First-principles data

Ge2Si (space group I4/mmm) / DFT (PBEsol) / average volume per atom: 19 Å³ per atom
CrCoPt2 (space group P4/mmm), biaxially strained by +3% in the (001) plane / r2SCAN meta-GGA / electronic DOS in a window of about ±0.2 eV centered on the Fermi energy: 1.137 states/eV per atom / average Fermi velocity: 2.751 10⁵ m/s / spin polarisation near the Fermi level: -25.08 % / maximum site-projected spin moment: 3.128 μ_B
ScPdSn2 (space group P4/nmm), at the lattice parameters of GdPdSn2 / LDA (VWN) / electronic DOS in a window of about ±0.2 eV centered on the Fermi energy: 0.599 states/eV per atom
CdHgSSe (space group I-4m2) / DFT-LDA / modulus of rigidity (Hill average): 13.48 GPa / Young's modulus (Voigt–Reuss–Hill average): 37.69 GPa / highest phonon frequency at q = 0 for the cell used in the calculation: 286.9 cm-1 / configurational energy (Pmm2 ordering taken as zero): 0.007 meV atom⁻¹ / ν (Hill average): 0.398 / speed of sound (longitudinal, polycrystalline): 3.459 km s⁻¹